Calculated properties

[r²SCAN with hybrid band edges] a-Hf0.5Y0.5O1.07N0.46/4H-SiC stack (remark: a learned potential made the glass): valence band discontinuity (barrier for holes from 4H-SiC into Hf0.5Y0.5O1.07N0.46) = 0.947 eV
[r²SCAN+rVV10 with HSE06 band edges] cubic AlSb(110)/tetragonal BaSrTi2O6(100) [perovskite (110)] interface: valence band step from BaSrTi2O6 to AlSb = 2.84 eV, conduction band step from BaSrTi2O6 to AlSb = 1.09 eV
[r2SCAN meta-GGA] Ni dissolved in Cu at 400 K: grain boundary segregation free energy = -0.026 eV, solute segregation energy at the strongest trapping site = -0.027 eV, misfit volume ΔV = -1.343 Å³
[r2SCAN meta-GGA] TiSi/Si(110) stack, with W segregation: interfacial energy γ = 1.26 J m⁻²